DFT results

Within HSE06, an oxygen–magnesium divacancy (V$_{\mathrm{O}}$–V$_{\mathrm{Mg}}$) in magnesium oxide (MgO) [Fm-3m] (charge -1, spin 1/2, about C4v symmetry, nucleus: Mg with 5 O at 2.02 to 2.14 Å, 3.12 Å from the atom with the most spin, mean of 4 alike) (remark: the isotropic part lacks core polarization) is found to have an isotropic ²⁵Mg hyperfine coupling a of -14.9 MHz and an axial ²⁵Mg hyperfine coupling b (A∥ = a + 2b) of -1.51 MHz.